DFT results

- Zr2Sn3S3Se7 (Cm), two-dimensional crystal, 2 layers: r2SCAN+D3(BJ) nearest-neighbor distance averaged over all atoms 2.628 Å, vertical distance between the top and bottom atoms 9.731 Å, mean interlayer distance 6.223 Å